Computed values

* β-Si3N4 [P63/m], Nb on Si's site, charge 0, spin 1/2, about Cs symmetry, nucleus: Si with 4 N at 1.71 to 1.76 Å, 3.0 Å from the atom with the most spin, mean of 2 alike: HSE06 integrated spin magnetization in the atom's Voronoi volume 0.018 electrons, atomic s spin population ρs (PAW sphere) 0.002 electrons, spin-up minus spin-down p occupation in the atom's PAW sphere 0.001 electrons, atomic d spin population ρd (PAW sphere) 0.004 electrons
* OH-terminated amorphous HfO2 (6.7 OH nm⁻²), band of the bend of OH bonded to two Hf (the 4th highest in wavenumber of 5 such; one mode per cell) at the reacting site before the step O-H* + MoO2Cl2 → O-MoO2Cl* + HCl, 1.2 nm² per periodic cell: PBEsol (remark: such values missed their lab check in r2SCAN+rVV10; one small patch, and a learned potential made the glass) ν̃_harm 745 1/cm
* reactant complex of the gas-phase abstraction Ni(EtCp)2 + F → Ni(cyclo[C(CHCH3)CHCHCHCH])(EtCp) + HF, doublet state: ωB97X-D3(BJ) entropy minus the summed entropies of the isolated reactants, all at 1 bar and 298 K -132.0 J/(mol K), d(Ni–F) of the additional bond between the reactants 1.78 angstrom, Ni-F Mayer bond order (extra bond between the reactants) 0.76, Hirshfeld partial charge summed over the first reactant's atoms 0.34 e, α minus β electron population on the first reactant's atoms 0.95
* cubic CuBe [Pm-3m, no. 221], (110)[1-11] shear loading, all other σij = 0: r2SCAN shear force per unit deformed area at 1.4% shear strain 0.73 GPa, shear force per unit deformed area at 3.5% shear strain 1.67 GPa, shear force per unit deformed area at 7% shear strain 3.00 GPa, shear force per unit deformed area at 10.5% shear strain 4.04 GPa, shear force per unit deformed area at 12.2% shear strain 4.14 GPa, shear force per unit deformed area at 14% shear strain 4.31 GPa
* cubic tantalum(III) nitride [Fm-3m, no. 225], freestanding 1.1 nm thick membrane with (100) surface orientation, made, 5-atomic-layer-thick film: RPBE on rescaled r²SCAN geometries electronic density of states at the Fermi energy, N(EF) 0.538 states/(eV atom)
* the aqueous cleavage of the Si-Br bond of Si(SiH3)3-Br (a cluster model of silicon after a halogen's etch) by OH⁻, 2 further explicit waters, etchant at 1 mol/L, direct path with no adduct: r²SCAN-D4/SMD//B3LYP-D4 (remark: this method missed its lab check; the change with temperature is unreliable; rough, as its top isn't a saddle) log10 of the Eyring rate constant per bond (s⁻¹) at 80 °C and 1 M etchant 6.5
* SiHF3* → SiHF2* + F* on Ir(100): rev-vdW-DF2 (remark: this method missed its lab check; the path may rise further; it probably has a faster way to split; only an estimate, as no saddle converged; a reactant or product has no intact minimum; further bonds break past the saddle) apparent activation barrier, referenced to the gas-phase reactant 0.09 eV
* non-bridging O with a dangling bond, bonded to one Si, near the SiO2/Si(001) interface of model 3, 5.3 Å into the amorphous SiO2 from interface 1, total charge +1, reaction: O-H + H on an anion → bare O + H2: r2SCAN (remark: one path at one site in one model; only H's modes are counted; not checked against measurements) ZPE correction to Ea,fwd with ordinary hydrogen (protium) -0.259 eV, ZPE correction to the forward barrier (D) -0.183 eV, ΔE_ZPE,rev (H) -0.028 eV, ΔE_ZPE,rev (D) -0.020 eV, ZPE(final state) − ZPE(initial state), H isotope -0.231 eV, ΔE_ZPE (reaction, D) -0.163 eV
* the aqueous cleavage of the In-P bond of In(OH)2(H2O)-PH2 (a cluster model of InP) by HBr, 3 further explicit waters, etchant at 1 mol/L, its parts already together, a path on which the metal first binds the new group: DLPNO-CCSD(T)/CBS//B3LYP-D4 plus ωB97M-V/SMD solvation (remark: this method missed its lab check; in ωB97M-V/SMD it lies below a neighboring minimum, so is no barrier from that side; includes the metal's uptake of water; the metal may hold too few waters) ΔG‡ for In-P bond cleavage via TS3 measured from the separated reactants at 25 °C -36.0 kJ/mol
* tetragonal titanium trialuminide [I4/mmm, no. 139], argon interstitial, Ar replaces Al and the displaced Al goes off-lattice (lowest-energy site), 4 Ti/8 Al neighbours, vs. Ar gas: RPBE on rescaled r²SCAN geometries (remark: not checked against measurements; the lowest interstitial has a host atom off its site, which may take a high barrier to reach; in the undisturbed crystal it would dissolve less, bind to vacancies much more strongly and perhaps move faster) E_sol (no ZPE) 8.34 eV, dissolution energy with r2SCAN zero-point correction 8.37 eV
* boundary diffusion of Al along the Σ13 (510)[001] symmetric tilt GB in body-centered cubic Mo: r2SCAN (remark: this method missed its lab check) energy penalty for substitutional occupancy by Al relative to its most stable state there 0.00 eV, energy of the Al–vacancy complex on Mo sites above the most stable Al configuration there 1.16 eV, energy of the Al interstitial/interstitialcy relative to the lowest-energy Al configuration there 0.78 eV
* hydroxylated monoclinic ZrO2(-111) surface (4.5 bridging OH/nm²), O atom (bonded to 2 H, and to Zr of the surface; donating an H bond to O) of intact adsorbed H2O, coverage 0.75 × 10¹⁴ cm⁻²: HSE06 ΔSCF on r²SCAN+rVV10 geometries (remark: not checked against measurements; a bond of the surface opens) O 1s core-level shift with respect to O bound to 2 H atoms in gaseous H2O -2.30 eV
* α-cristobalite SiO2(101) with 4.9 single silanols per nm², reaction O-Hf(NEtMe)3* + iPrOH → O-Hf(NEtMe)2(OiPr)* + HNEtMe (co-reactant's ligand exchange; following O-H* + Hf(NEtMe)4 → O-Hf(NEtMe)3* + HNEtMe; the grafted Hf is bonded to one O and one OH of the surface), 1.63 nm² cell: transition-state theory on HSE06-D3(BJ)//r²SCAN+rVV10 (remark: r2SCAN+rVV10 missed its lab check on barriers; the products lie above the transition state) log10 k (s⁻¹) for barrier crossing from the adsorbed state, 100 °C 8.9, log10 k (s⁻¹) for barrier crossing from the adsorbed state, 200 °C 9.7, log10 k (s⁻¹) for barrier crossing from the adsorbed state, 300 °C 10.2, log10 k (s⁻¹) for barrier crossing from the adsorbed state, 400 °C 10.6
* Mo(110)/w-Al0.67Sc0.33N(0001)/Mo(110) capacitor in short circuit, 8 cation planes thick, ordered alloy with zigzag chains of the rarer cation, bcc Mo strained to fit the film, abrupt single-domain model, polarized from bottom to top, with one N vacancy in the layer of cation plane 3 from the bottom, one per 83 Å², neutral cell: r²SCAN+rVV10 (remark: not checked against measurements) uncorrected energy cost of creating a vacancy, taking N2 at 0 K as the reference state 4.70 eV, defect-induced Bader electron gain of the bottom electrode's own atoms 0.28, defect-induced Bader electron gain of the top electrode's own atoms 0.02
* SiCN cluster model Si(CH3)(OH)2-NHSiH3 at the first transition state of its NH3-facilitated Si–N hydrolysis in water, 3 further explicit waters, etchant at 1 mol/L, associative path; at this point: Si-O forms and H transfer: B3LYP-D4/C-PCM d(Si–N) for the bond to the leaving group 1.738 angstrom, modulus of the imaginary frequency ωi 661 1/cm, bond-forming Si–O distance 1.982 angstrom, entering group–reaction centre–leaving group angle 85 deg
* c-indium sesquioxide, lithium incorporated on the indium sublattice, charge 0, C2 symmetry, local vibrational mode: the 3rd highest of 3, in a phonon gap: PBEsol at r²SCAN's lattice (remark: its lab check passed, but had no case like this; may lie within the host's longitudinal optical band) harmonic frequency calculated in the 80-atom host supercell with one k-point 261 1/cm
* rutile SnO2 [P42/mnm], Au on Sn's site, net spin 0 μB at charge +1 and 1 μB at charge 0: DD-r²SCAN (remark: such barriers missed their lab check, and real ones can be far lower) Eb (Marcus), electron capture, q = +1 0.05 eV, classical h⁺ capture barrier (CCD curve crossing, q_initial = 0) 0.30 eV, Marcus barrier for valence-band hole capture by the 0 charge state 0.23 eV
* single indium adatom at a close-packed step of Al(100): transition-state theory on RPBE with r²SCAN+rVV10's prefactor (remark: the same calculation in r2SCAN+rVV10 missed its lab check on barriers) step-down hop rate per path at 25 °C 120000 s⁻¹, step-down hop rate per path at 100 °C 3.4e+06 s⁻¹, step-down hop rate per path at 250 °C 1.4e+08 s⁻¹, step-down hop rate per path at 400 °C 1.1e+09 s⁻¹
* an extra W atom in hydrogenated amorphous silicon carbonitride (SiCN:H) with 21% H, charge +4, Fermi level at mid-gap, mean over cells' lowest sites: PBEsol on r²SCAN geometries (remark: not checked against measurements; the glass is a bond-switching model; the guest binds to a flaw of the glass in some cells; the glass settled further in some cells) E_sol (ref. bulk W) 6.74 eV, formation energy with μ_W set to the energy of an isolated W atom -2.41 eV
* the gas-phase dissociation GeMe3(dmp)⁺ (rearranged) → GeMe3⁺ + dmp, dmp: 3-dimethylaminopropyl: ωB97M-V//ωB97X-D3(BJ) (remark: not checked against measurements) reaction energy for dissociation at 0 K 2.33 eV
* Ti [P63/mmc], interstitial Zn: r2SCAN (remark: not checked against measurements; it pushes an atom of Ti off its site) dissolution energy of Zn, referenced to bulk Zn 1.91 eV
* gaseous In(CH2tBu)Cl2, name: dichloro(neopentyl)indium: binary-encounter-Bethe (BEB) theory on G0W0 levels//ωB97X-D3(BJ) (remark: this method missed its lab check) maximum total electron-impact ionization cross section 25.2 Å²
* amorphous Ga-Zn oxide (Ga:Zn = 2:1), Zn atom (bonded to 4 O at 1.90 to 2.15 Å), defect-free, quenched sample 3: r²SCAN with semicore states (remark: such values missed their lab check; a learned potential made the glass; the sign means little, as η is near 1) ⁶⁷Zn NQCC (C_Q) 22.3 MHz
* substitutionally I-doped w-CdSe (P6₃mc), I_Se at 2.78% site fraction of the Se sublattice, 4.9×10²⁰ cm⁻³, periodic doping, neutral charge state, lattice vectors held at pristine r2SCAN+rVV10 values, SOC off: r2SCAN (remark: not checked against measurements) Fermi energy measured from the bottom of the conduction band for rigid filling of the undoped host bands with as many electrons 1.096 eV, DOS(EF) of the pristine host under equivalent rigid-band electron doping 1.1e+21 per eV per cm³
* 4H-carborundum, nitrogen–chlorine defect pair (N(i)–Cl(C)), 4H polytype, charge -1, spin 1/2, on the hexagonal site of C, about Cs symmetry, nucleus: Cl with 3 Si at 1.94 to 2.41 Å and 1 N at 2.16 Å, part of the defect, 1.94 Å from the atom with the most spin: PBEsol on HSE06 geometries ³⁵Cl nuclear quadrupole coupling constant e²qQ/h -12.7 MHz, integrated spin magnetization in the atom's Voronoi volume 0.016 electrons
* Si–Ge bond oxidation in SiH2(GeH3)-GeH3 (SiGe model cluster) by aqueous HO2⁻, 1 mol L⁻¹ etchant, stepwise oxidation mechanism, no extra explicit waters: PBE0-D3(BJ)/SMD//B3LYP-D4 (remark: this method missed its lab check; the change with temperature is unreliable; another path, with a much lower barrier, may be taken instead; with so few waters the barrier may be far off; ωB97M-V's barriers for Ge and SiGe are far above those from measured etch rates) log10 of the Eyring rate constant per bond (s⁻¹) at 80 °C and 1 M etchant 7.3
* cubic aluminium antimonide [F-43m, no. 216], substitutional Ga on the Al site at the Al-core 30° Shockley partial, Burgers vector 1/6⟨112⟩, line along ⟨110⟩, glide plane (111), core structure: glide set, with its core atoms paired along the line, one defect per 17.5 Å of line: HSE06 on r²SCAN geometries (remark: the same calculation in r2SCAN missed its lab check in Si) defect–dislocation interaction energy at defect charge q = 0, with attraction counted as positive 0.18 eV
* the reaction Si2H6* → SiH3SiH2* + H* on Co/Si-terminated CoSi(100) precovered with 1.9 (Cp) per nm², 1.56 nm² cell: optB88-vdW//rev-vdW-DF2 (remark: not checked against measurements; it may split as it lands) reaction energy for separately adsorbed reactants and products -0.38 eV
* Re diffusion along the (10-11)[1-210] symmetric tilt grain boundary in hcp Ru: r2SCAN (remark: this method missed its lab check) Arrhenius activation energy for diffusion along [1-210], including any point-defect formation term 3.96 eV, Arrhenius activation energy for diffusion along [10-1-2], including any point-defect formation term 4.57 eV, activation energy in the easiest direction minus the bulk value -1.34 eV, difference between grain-boundary and bulk activation energies plus segregation energy (lowest-barrier direction) -1.41 eV
* amorphous Si2N2O surface bearing 1.7 NH2 groups, 3.4 OH groups and 3.4 NH groups per square nanometer, etch step (*N)(*O)2Si(NH2) + HF(g) + NH3(g) → (*O)2SiF(NH2) + *NH + NH3(g) (HF breaking the Si-N back bond, with NH3 as the proton's relay), cleavage of the 1.72 Å bond of the Si initially coordinated by O at 1.63 and 1.64 Å and N at 1.71 and 1.72 Å, cell area 1.18 nm²: r²SCAN+rVV10 (remark: not checked against measurements; one patch of a glass that a learned potential made; one site of one small amorphous model; the surface is metastable, as it has a lower form) ΔE on going from isolated reactants to isolated products at the preferred site among those tested -0.68 eV
* clean (001) face of TiSi2 in the C54 structure, surface Ti atom (bonded to 8 Si, and to N of the adsorbate; 0.2 Å above the adsorbate-free surface's top heavy atom) beside intact adsorbed Zr(NMe2)4, coverage 0.64 × 10¹⁴ cm⁻²: RPBE ΔSCF on r²SCAN+rVV10 geometries (remark: its lab check passed, but had no case like this; the thin slab distorts; the surface is metastable, as it has a lower form; a bond of the surface opens) Ti 2p3/2 core-level shift with respect to the substrate line 0.64 eV
* polar orthorhombic (Pca21) Hf0.5Zr0.5O2 with Sr on 6.25% of the cation sites and compensating vacancies on 3.12% of the O sites, (111) film at +2% biaxial strain, one quasi-random Hf15Zr15Sr2O62 cell, uniform polarization reversal with oxygen crossing the cation planes, through Pbcm: PBEsol (remark: the same calculation in r2SCAN+rVV10 missed its lab check; a lower form of the start was found late in this method; real films switch at far lower fields) forward-switching intrinsic Ec, from the steepest gradient of the energy–polarization path 20.0 MV/cm, intrinsic coercive field for backward switching, from the steepest slope of the energy path 17.1 MV/cm